DFT results

1. SnInZn₂Ba, slab cut parallel to the (100) plane, with a thickness of about 9 Å, orientation given in the ordered crystal's own axes: DFT-HSE06 work function 3.54 eV
2. Ga₅Ge (Cmmm, no. 65), (010) facet, 11.9 Å slab: DFT-r2SCAN work function 4.43 eV
3. SnPtTe (Pca2₁, no. 29), (100) facet, 6.5 Å slab: DFT-PBEsol work function 4.36 eV
4. TiPdNiAu (I-4m2), (100) surface, 11.5 Å film: MS-B86bl work function 4.35 eV